third saddle point along the reaction path for Al–As bond rupture by HCl in water-solvated AlCl2(H2O)-AsH2 (cluster model for AlAs), 3 further explicit waters, etchant at 1 mol/L, its parts already together, a path on which the metal first binds the new group; at this point: Al-As breaks; ωB97M-V/SMD//B3LYP-D4 (remark: the vibrations don't confirm a saddle); Al-As Wiberg bond order (bond to the leaving group) 0.11; intrinsic atomic orbital charge on the central Al 1.07 e; intrinsic atomic orbital charge on the leaving As 0.14 e